Simulation summary

vdW-DF2 predicts that VCrFe10Pd4 (space group Cmmm) (remark: doubtful: it includes the strain energy of another functional's geometry) has a mixing energy relative to CrFe5Pd2 and VFe5Pd2 in the I4/mmm structure of -3.121 meV atom⁻¹.